Simulation summary

Sn2PbTe3 (P6322) | DFT (LDA) (remark: doubtful: it includes the strain energy of another functional's geometry) | energy of mixing ΔE_mix (reference states: PbTe and SnTe, both in space group P63/mmc): 4.078 meV per atom